| Formula | Symmetry | System | Method | Remark | Result |
|---|---|---|---|---|---|
| AlB3PNAs2 | Cm | - | DFT (PBEsol) | - | bulk modulus B 142 GPa |
| NaBrCl₂ | P6₃/mmc | - | DFT (PBEsol) | - | C33 58.95 GPa; C44 0.54 GPa; Voigt-Reuss-Hill Poisson ratio ν_VRH 0.416 |
| rock-salt zirconium carbide | Fm3̄m | - | DFT (LDA) | - | average DOS within approximately ±0.2 eV of the Fermi level 0.151 states/eV per atom; average Fermi velocity 5.653 10⁵ m/s |
| Si₂Ge₃C | Imm2 | - | hybrid DFT (HSE06) | doubtful | theoretical band gap E_g 0.26 eV |
| Nb₂CSi | Imm2 | - | vdW-DF2 | - | enthalpy of formation -0.05 eV atom⁻¹ |
| BiGaO3 | Pcca | -2.4% uniaxial strain along [001] | DFT (PBEsol) | - | static dielectric constant κ 23.1 |
| CdNi | R3̄m | - | optB86b-vdW | - | theoretical band gap E_g 0.00 eV |
| ScGaCu₂O₄ | P6̄m2 | 2:2 superlattice | PET-MAD-S 1.6 (machine-learned potential) | - | average volume per atom 11.8 Å³ per atom |
| Pd₅Sn | C2 | fixed Ag₅Sn cell | DFT (r2SCAN) | without LO-TO splitting | maximum zone-center phonon frequency (no LO-TO splitting) 127 cm⁻¹ |
| CdMg₂Se₂Te | Cmc2₁ | - | DFT (PBEsol) | - | bulk modulus B 45 GPa |
| Ti₄GeSi | I422 | - | DFT (PBEsol) | - | basal-plane ρλ 24.65 10⁻¹⁶ Ω m²; c-axis resistivity scaling figure of merit (ρ_0λ) 12.23 10⁻¹⁶ Ω m²; Voigt-Reuss-Hill Poisson ratio ν_VRH 0.214; speed of sound (longitudinal, polycrystalline) 7.317 km/s; transverse elastic wave velocity in the polycrystal 4.415 km/s; Debye temperature derived from elastic moduli 583.4 K |
| Na₂YBiTe₄ | P2/m | +1% equibiaxial strain in (100) | PET-OMAD-S+D3(BJ) (machine-learned potential) | - | average volume per atom 29.7 Å³ per atom |